According to DFT (LDA), VTaGe2Si2 (Amm2) has a V/N of 14.2 Å3/atom.